Computed values

We ran PBEsol on HSE06 geometries on a Si dangling bond (backed by three Si, a centre of the Pb family) (charge +1; 1.3 Å into the Si from the interface; nearest its centre are Si at 0.0 Å, Si at 2.3 Å and Si at 2.3 Å) in a stack of SiO$_{2}$ on (111)-oriented Si (remark: atoms' shifts narrowly missed their lab check; one small model of the interface) and found that its initial-state contribution to the defect-induced Si 2p binding-energy shift ΔE$_{B}$, averaged over 2 atoms at a distance of 3.9 Å from the defect center is 0.38 eV, its initial-state contribution to the defect-induced O 1s binding-energy shift ΔE$_{B}$, averaged over 2 atoms at a distance of 4.0 Å from the defect center is 0.33 eV, its initial-state contribution to the defect-induced Si 2p binding-energy shift ΔE$_{B}$, averaged over 2 atoms at a distance of 4.0 Å from the defect center is 0.34 eV and its Si 2p ΔBE due to the defect (initial state, single atom, r = 4.1 Å from the defect centre) is 0.33 eV.